Simulation summary

Formula; Symmetry; Method; Result
Y7OsBr12; R-3; r2SCAN; avg. spin mag. moment per Os (own + induced) 0.06 Bohr magnetons
Zr2FeGe2; P4/mbm; r2SCAN; formation enthalpy -0.65 eV atom⁻¹
Pb2AcAgS4; Cmcm; r²SCAN+rVV10; "average net Bader charge per Ag atom 0.33 e; average net Bader charge per Pb atom 1.07 e; average net Bader charge per Ac atom 2.08 e; average net Bader charge per S atom -1.14 e"
AgGaOS; P21/c; r2SCAN; "modulus of the sulfur nuclear quadrupole coupling e²Qq/h 14.7 MHz; highest nuclear quadrupole resonance frequency of sulfur 7.91 MHz"